Calculated properties

hexagonal lanthanum oxide in No. 164, (V_O–F_O) defect complex, charge -1, spin 1, on the O site with 6 La at a mean 2.73 Å and the O site with 4 La at a mean 2.39 Å, about Cs symmetry, nucleus: La with 5 O at 2.31 to 2.84 Å and 1 F at 2.95 Å, 3.81 Å from the atom with the most spin, mean of 2 alike | HSE06 (remark: hardly checked against measurements for such a metal; the orbital term is left out, and may be large; the isotropic part lacks core polarization) | smallest-magnitude principal value of the ¹³⁹La hyperfine tensor: 2.41 MHz | middle eigenvalue of the ¹³⁹La hyperfine interaction tensor (ordered by absolute value): 20.2 MHz | largest-magnitude principal value of the HFC tensor A(¹³⁹La): 30.8 MHz